DFT results

* Cu2ZnZrS4 (I-42m): r2SCAN electric field gradient (EFG) Vzz at sulfur nuclei -3.04 ×10²¹ V/m², S-site field-gradient asymmetry parameter 0.79, absolute value of eQV_zz/h at the sulfur nucleus 5.10 MHz, highest NQR transition frequency for S 2.80 MHz
* LaRh2AsP (P4/nmm): r2SCAN electric field gradient (EFG) Vzz at lanthanum nuclei 3.31 ×10²¹ V/m², La-site field-gradient asymmetry parameter 0.00, absolute value of eQV_zz/h at the lanthanum nucleus 16.5 MHz, highest NQR transition frequency for La 3.53 MHz, electric field gradient (EFG) Vzz at arsenic nuclei -10.1 ×10²¹ V/m², As-site field-gradient asymmetry parameter 0.00
* xieite (iron(II) chromite): r2SCAN+U electric field gradient (EFG) Vzz at iron nuclei 26.3 ×10²¹ V/m², Fe-site field-gradient asymmetry parameter 0.33, electric field gradient (EFG) Vzz at chromium nuclei -3.60 ×10²¹ V/m², Cr-site field-gradient asymmetry parameter 0.36, absolute value of eQV_zz/h at the chromium nucleus 13.1 MHz, highest NQR transition frequency for Cr 6.67 MHz
* Ca2CrAsO6 (P2_1/m): r2SCAN+U electric field gradient (EFG) Vzz at chromium nuclei -8.34 ×10²¹ V/m², Cr-site field-gradient asymmetry parameter 0.01, absolute value of eQV_zz/h at the chromium nucleus 30.2 MHz, highest NQR transition frequency for Cr 15.1 MHz, electric field gradient (EFG) Vzz at arsenic nuclei 12.4 ×10²¹ V/m², As-site field-gradient asymmetry parameter 0.03
* Rb3BiV2O8 (P-3m1): r2SCAN electric field gradient (EFG) Vzz at bismuth nuclei 1.97 ×10²¹ V/m², Bi-site field-gradient asymmetry parameter 0.00, absolute value of eQV_zz/h at the bismuth nucleus 20.1 MHz, highest NQR transition frequency for Bi 3.36 MHz, electric field gradient (EFG) Vzz at vanadium nuclei -2.44 ×10²¹ V/m², V-site field-gradient asymmetry parameter 0.00
* Ba5Pd2 (C2/c): r2SCAN electric field gradient (EFG) Vzz at palladium nuclei -5.65 ×10²¹ V/m², Pd-site field-gradient asymmetry parameter 0.72, absolute value of eQV_zz/h at the palladium nucleus 90.2 MHz, highest NQR transition frequency for Pd 25.0 MHz
* SrMg2Si (P4/nmm): r2SCAN electric field gradient (EFG) Vzz at strontium nuclei 4.72 ×10²¹ V/m², Sr-site field-gradient asymmetry parameter 0.00, absolute value of eQV_zz/h at the strontium nucleus 34.8 MHz, highest NQR transition frequency for Sr 5.80 MHz, electric field gradient (EFG) Vzz at silicon nuclei 2.56 ×10²¹ V/m², Si-site field-gradient asymmetry parameter 0.00
* CaRh4Zn8 (I4/mmm): r2SCAN electric field gradient (EFG) Vzz at calcium nuclei 2.35 ×10²¹ V/m², Ca-site field-gradient asymmetry parameter 0.00, absolute value of eQV_zz/h at the calcium nucleus 2.31 MHz, highest NQR transition frequency for Ca 0.496 MHz, electric field gradient (EFG) Vzz at rhodium nuclei -12.3 ×10²¹ V/m², Rh-site field-gradient asymmetry parameter 0.18